{"formula": "tetragonal (P42/nmc) phase of HfO₂ doped with Fe on 12.5% of cation sites, with 3.12% of the O sites vacant for charge compensation", "case": "stress-free, Hf₂₈Fe₄O₆₂ SQS supercell, one configuration", "xc": "DFT (PBEsol)", "remark": "the same calculation in r2SCAN+rVV10 missed its lab check; the tetragonal cell is distorted, and is tetragonal only on average", "average low-frequency dielectric constant at constant strain": 27.8, "smallest principal component of the clamped static dielectric tensor": 24.0, "second-largest principal static permittivity at constant strain": 27.9, "highest principal static k value at fixed strain": 31.5}
{"formula": "amorphous phase of InGaZnO₄ (270 K/ps quench)", "case": "O atom (bonded to 3 In and 1 Zn at 2.06 to 2.19 Å), quenched, defect-free, sample ID 3", "xc": "HSE06 on r2SCAN geometries", "remark": "such values missed their lab check; a learned potential made the glass", "electric quadrupole coupling constant C_Q of the O-17 nucleus [MHz]": 3.52}